Simulation summary

According to HSE06, Be3Mn4Si3O12S (P-43n) has a calculated bandgap energy of 4.74 eV.

According to HSE06, CaSbO2I (Cmcm) has a calculated bandgap energy of 3.56 eV.